DFT results

We ran SevenNet-l3i5 (machine-learned potential) on YFe2NiGa4 in R-3m and found that its heat of formation is -0.34 eV atom⁻¹.
When In3BN2P2 in P3m1 (6 GPa) is calculated with r2SCAN+D3(BJ), the electronic DOS in a window of about ±0.2 eV centered on the Fermi energy is 0.079 states/eV per atom.
When ZrAlNi6 in P4/mmm (at the lattice parameters of ZrCoNi6) is calculated with DFT-r2SCAN, the second-order elastic constant C33 is 276.4 GPa, the second-order elastic constant C44 is 126.5 GPa, the ν_VRH is 0.315, the polycrystalline longitudinal sound velocity is 6.160 km s⁻¹, the aggregate shear-wave velocity V_S is 3.202 km s⁻¹ and the elastic Debye temperature θ_D is 468.8 K.
When IrCuAl2 in Cmme (uniaxially strained by -2.4% along [010]) is calculated with DFT-HSE06, the V/N is 13.1 Å3/atom.